crystal  symmetry  system  theory  remark  result
Y2InAlN4  Pm  neutral Al vacancy, 32-atom cell, from the pure elements  r2SCAN+D3(BJ)-ATM  -  E_form 7.88 eV
Co3Ru  P-6m2  neutral ruthenium-site vacancy, calculated in a cell of 36 atoms  r2SCAN+rVV10  doubtful  net spin magnetic moment per cell 47.98 μ_B
Au4Pd5Mg4  C2/m  mercury substitutional on gold (site 1 of 2), 12.5% Hg-doped  DFT (r2SCAN)  -  a-axis lattice constant 14.44 Å; unit cell dimension b 4.051 Å; c 10.19 Å; doped-site bond distance d_avg, averaged over the 12 nearest neighbours 2.918 Å; change in average atomic volume 0.882 %
Ir10MoV  Imm2  -  vdW-DF-C09  -  DOS near E_F (about ±0.4 eV) 0.854 states/eV per atom
CaAu2GaGe  P4/nmm  (100) surface, 4.3 Å film  DFT-PBEsol  -  surface energy σ 0.82 J/m2
Ni3RuLa2Si4  P-4m2  copper substitutional on nickel (4-fold site), 16.7% Cu-doped  r2SCAN+rVV10  -  DOS near E_F (about ±0.4 eV) 0.493 states/eV per atom
Ti4MnRh3  P4/mmm  -  rev-vdW-DF2  doubtful: the cells may differ in a second way, such as a distortion that only some of them made, so their differences needn't come from the stated change  DOS near E_F (about ±0.4 eV) 0.877 states/eV per atom
beta-Ni2P2O7(110) slab  -  14.9 Å thick layer  hybrid DFT (HSE06)  not the ground state  ionization energy 8.18 eV
HgCdOSe(100) slab  Pca21  13.4 Å thick layer  hybrid DFT (HSE06)  doubtful: it includes the strain energy of another functional's geometry  surface energy σ 0.31 J/m2
lisiguangite (BiPtCuS3)  -  (001) surface, 6.2 Å thick layer  vdW-DF2  -  ionization energy 5.39 eV
Sr2ScAu4Ga3  P-4m2  neutral Sc-on-Ga antisite (4-fold site), 30-atom cell  DFT (r2SCAN)  -  DOS near E_F (about ±0.4 eV) 0.573 states/eV per atom
Rh6Mg2C  Fm-3m  germanium substitutional on carbon, 1 out of 4  DFT (LDA)  doubtful: it includes the strain energy of another functional's geometry  substitutional energy 1.96 eV
CoRuTaMg  F-43m  neutral cobalt-on-magnesium antisite defect, calculated in a cell of 32 atoms  DFT (r2SCAN)  -  DOS near E_F (about ±0.4 eV) 0.247 states/eV per atom; degree of spin polarisation around E_F 36.28 %; net spin magnetic moment per cell 3.208 μ_B; maximum site-projected spin moment 2.025 μ_B
CdHg3S4  P-43m  -  PBEsol+D3(BJ)  doubtful: it includes the strain energy of another functional's geometry  formation energy per atom -0.41 eV per atom
VMgO3  Cmcm  molybdenum substitutional on vanadium, 1 out of 6  DFT (LDA)  doubtful: it includes the strain energy of another functional's geometry  substitutional energy 2.90 eV
Sn2Ni4Ca  I4/mcm  platinum substitutional on nickel, 1 out of 16  HSE03  -  DOS near E_F (about ±0.4 eV) 0.419 states/eV per atom
HfS3  P21/m  lutetium substitutional on hafnium, 1 out of 8  r2SCAN+D3(BJ)-ATM  -  substitutional energy 0.61 eV
AsSeCl  -  two-dimensional (2D) nanosheet  HSEsol  doubtful  electron affinity χ 4.01 eV
GaAlAu6Sr4  Fmm2  -  HSE12s  doubtful: the cell and its end members may not have kept one structure  alloy formation enthalpy from the Pmm2 parent compounds Sr2Au3Ga and Sr2Au3Al -0.459 meV per atom
Cu4NiCo(010) slab  Cm  7.4 Å thick layer  DFT-PBEsol  -  surface energy σ 2.16 J/m2
Sr2AsCl  R-3m  -  DFT (r2SCAN)  -  volume 31.3 Å³/atom
ZnSrC2O6  R-3  -  r2SCAN+D3(BJ)-ATM  -  formation energy per atom -2.04 eV per atom
Al4Pt3Pd3Ca2  Cmmm  -  DFT-PBEsol  -  theoretical VBM–CBM gap 0.00 eV
CaPtP  P-3m1  neutral Pt vacancy, 54-atom cell  hybrid DFT (HSE06)  doubtful  DOS near E_F (about ±0.4 eV) 0.431 states/eV per atom